{"formula": "gas-phase conversion of PtF6 to Pt(CH3O)F5 via protonolysis by CH3OH with release of HF", "xc": "ωB97X-D3(BJ)", "remark": "a species has a lower, rearranged form", "length of the newly formed Pt–O bond in the first product [Å]": 1.99, "MBO of the newly formed Pt–O bond in product 1": 0.63, "Hirshfeld stockholder charge on the first product's platinum atom [e]": 0.91}